| Formula | Symmetry | System | Theory | Remark | Result |
|---|---|---|---|---|---|
| Ta2Si | I4/mcm | 0.2 at.% excess Si | PBEsol + dilute-defect thermodynamics | the same calculation in r2SCAN missed its lab check on diffusion in compounds; a lower path may exist | effective activation energy for Si-vacancy-mediated diffusion in the basal plane at 300 °C (formation + migration) 10.93 eV; effective activation energy for diffusion in the basal plane via the Si antisite-vacancy pair at 300 °C (formation + migration) 4.98 eV; effective activation energy for diffusion in the basal plane via the Ta antisite-vacancy pair at 300 °C (formation + migration) 15.36 eV; in-plane (basal) effective diffusion activation energy for interstitial Si at 300 °C, sum of formation and migration energies 5.62 eV |
| HfSi2 | Cmcm | 0.2 at.% excess Si | r2SCAN + dilute-defect thermodynamics | this method missed its lab check on diffusion in compounds | Ea,eff(V_Si, ∥b, 300 °C), formation + migration 2.71 eV; total effective activation energy Qb for diffusion parallel to the b axis by the Hf antisite/vacancy defect pair at 300 °C, sum of formation and migration terms 7.53 eV; effective Arrhenius activation energy at 300 °C for interstitial diffusion of Si along [010], defect formation included 4.60 eV |
| orthorhombic Rh2Si | Pnma | off-stoichiometric, +0.2 at.% Rh | PBEsol + dilute-defect thermodynamics | the same calculation in r2SCAN missed its lab check on diffusion in compounds; a lower path may exist | Ea,eff(V_Si, ∥b, 300 °C), formation + migration 3.58 eV; total effective activation energy Qb for diffusion parallel to the b axis by the Rh antisite/vacancy defect pair at 300 °C, sum of formation and migration terms 3.15 eV; effective activation energy for divacancy-mediated diffusion along the b axis at 300 °C (formation + migration) 3.76 eV |
| orthorhombic HfSi | Pnma | off-stoichiometric, +0.2 at.% Hf | r2SCAN + dilute-defect thermodynamics | this method missed its lab check on diffusion in compounds | effective activation energy for Si vacancy-mediated diffusion along the a axis at 300 °C (formation + migration) 3.79 eV; apparent a-axis diffusion activation energy at 300 °C, Hf antisite–vacancy complex mechanism, formation plus migration 3.54 eV; Ea,eff(Si_i, ∥a, 300 °C), formation plus migration 8.02 eV |
| hexagonal TaSi2 | P6_222 | off-stoichiometric, +0.2 at.% Si | PBEsol + dilute-defect thermodynamics | the same calculation in r2SCAN missed its lab check on diffusion in compounds | effective activation energy of Si vacancy diffusion along the c axis at 300 °C (formation + migration) 3.98 eV; effective activation energy for diffusion along c via the Ta antisite-vacancy pair at 300 °C (formation + migration) 9.63 eV; apparent activation energy for diffusion parallel to c by the Si interstitial mechanism at 300 °C, formation and migration energies combined 3.67 eV |
| orthorhombic CaSi | Cmcm | off-stoichiometric, +0.2 at.% Ca | RPBE + dilute-defect thermodynamics | the same calculation in r2SCAN missed its lab check on diffusion in compounds; a lower path may exist | Ea,eff(V_Si, ∥b, 300 °C), formation + migration 3.19 eV; total effective activation energy Qb for diffusion parallel to the b axis by the Ca antisite/vacancy defect pair at 300 °C, sum of formation and migration terms 2.41 eV; total effective activation energy Qb for diffusion parallel to the b axis by the Si antisite/vacancy defect pair at 300 °C, sum of formation and migration terms 7.55 eV; effective activation energy for divacancy-mediated diffusion along the b axis at 300 °C (formation + migration) 4.19 eV; effective Arrhenius activation energy at 300 °C for interstitial diffusion of Ca along [010], defect formation included 3.80 eV; effective Arrhenius activation energy at 300 °C for interstitial diffusion of Si along [010], defect formation included 4.11 eV |
| orthorhombic Ni2Si | Pnma | off-stoichiometric, +0.2 at.% Si | r2SCAN + dilute-defect thermodynamics | this method missed its lab check on diffusion in compounds; a lower path may exist | effective activation energy of Si vacancy diffusion along the c axis at 300 °C (formation + migration) 5.12 eV; effective activation energy for diffusion along c via the Ni antisite-vacancy pair at 300 °C (formation + migration) 8.52 eV; effective diffusion activation energy parallel to c at 300 °C, divacancy mechanism, including formation and migration terms 3.68 eV |
| orthorhombic PdSi | Pnma | off-stoichiometric, +0.2 at.% Pd | r2SCAN + dilute-defect thermodynamics | this method missed its lab check on diffusion in compounds | effective activation energy for Si vacancy-mediated diffusion along the a axis at 300 °C (formation + migration) 1.11 eV; Ea,eff(Pd_i, ∥a, 300 °C), formation plus migration 2.82 eV |
| orthorhombic TiSi | Pnma | off-stoichiometric, +0.2 at.% Si | PBEsol + dilute-defect thermodynamics | the same calculation in r2SCAN missed its lab check on diffusion in compounds | Ea,eff(V_Si, ∥b, 300 °C), formation + migration 4.74 eV; Ea,eff(V_Ti, ∥b, 300 °C), formation + migration 3.79 eV; total effective activation energy Qb for diffusion parallel to the b axis by the Ti antisite/vacancy defect pair at 300 °C, sum of formation and migration terms 11.29 eV; effective activation energy for divacancy-mediated diffusion along the b axis at 300 °C (formation + migration) 5.23 eV; effective Arrhenius activation energy at 300 °C for interstitial diffusion of Si along [010], defect formation included 4.10 eV |
| TiSi2 | Cmcm | 0.2 at.% excess Ti | RPBE + dilute-defect thermodynamics | the same calculation in r2SCAN missed its lab check on diffusion in compounds | Ea,eff(V_Si, ∥b, 300 °C), formation + migration 1.66 eV; effective Arrhenius activation energy at 300 °C for interstitial diffusion of Si along [010], defect formation included 6.13 eV |
| orthorhombic ZrSi | Cmcm | off-stoichiometric, +0.2 at.% Si | r2SCAN + dilute-defect thermodynamics | this method missed its lab check on diffusion in compounds | effective activation energy for Si vacancy-mediated diffusion along the a axis at 300 °C (formation + migration) 7.82 eV; apparent a-axis diffusion activation energy at 300 °C, Zr antisite–vacancy complex mechanism, formation plus migration 14.72 eV; effective Ea of diffusion by the divacancy mechanism at 300 °C, a direction, sum of formation and migration energies 5.95 eV; Ea,eff(Si_i, ∥a, 300 °C), formation plus migration 4.57 eV |
| orthorhombic RhSi | Pnma | off-stoichiometric, +0.2 at.% Si | RPBE + dilute-defect thermodynamics | the same calculation in r2SCAN missed its lab check on diffusion in compounds | Ea,eff(V_Si, ∥b, 300 °C), formation + migration 4.13 eV; effective Arrhenius activation energy at 300 °C for interstitial diffusion of Rh along [010], defect formation included 5.22 eV; effective Arrhenius activation energy at 300 °C for interstitial diffusion of Si along [010], defect formation included 1.81 eV |
| ZrSi2 | Cmcm | 0.2 at.% excess Si | r2SCAN + dilute-defect thermodynamics | this method missed its lab check on diffusion in compounds | Ea,eff(V_Si, ∥b, 300 °C), formation + migration 3.25 eV; effective Arrhenius activation energy at 300 °C for interstitial diffusion of Si along [010], defect formation included 3.62 eV |